Simulation summary

| compound | expt. | functional | computed electronic band gap [eV] |
|---|---|---|---|
| wolframite-type MgWO4 | band gap = 4.06 eV (wolframite, direct, optical absorption) | r2SCAN0 | 6.08 |